First-principles data

| compound | symmetry | case | method | remark | a_iso(²⁷Al) [MHz] | axial part b of the aluminum-27 hyperfine interaction (A∥ = A_iso + 2b) [MHz] |
|---|---|---|---|---|---|---|
| wurtzite AlN | - | Mg dopant on an Al site neighboring a Si dopant on an Al site (Mg_Al–Si_Al), charge +1, spin 1/2, about C1 symmetry, nucleus: Al with 4 N at 1.89 to 1.90 Å, 2.87 Å from the atom with the most spin | HSE06 | rough, as it's sensitive to the k-mesh; the isotropic part lacks core polarization | 8.79 | 0.44 |
| alpha-Al2O3 | - | C dopant on an O site neighboring Cu at an interstitial site (C_O–Cu_i), charge +1, spin 1, about C1 symmetry, nucleus: Al with 5 O at 1.83 to 2.03 Å and 1 C at 2.11 Å, 2.11 Å from the atom with the most spin | HSE06 | the isotropic part lacks core polarization | 42.7 | 5.62 |
| ZrSiO4 | I41/amd | Al on Si's site next to a vacancy of O, charge 0, spin 1/2, about Cs symmetry, nucleus: Al with 3 O at 1.71 to 1.72 Å, part of the defect and with the most spin | DD-PBE0 on HSE06 geometries | the isotropic part lacks core polarization | 288 | 25.1 |
| HfZrO4 | Pc | Al on Hf's site next to La on Hf's site, polar orthorhombic phase, Hf and Zr in alternate (001) planes, charge -1, spin 1/2, about C1 symmetry, nucleus: Al with 6 O at 1.88 to 2.02 Å, part of the defect, 1.88 Å from the atom with the most spin | HSE06 | this charge is never the stable one; the isotropic part lacks core polarization | -30.6 | 0.87 |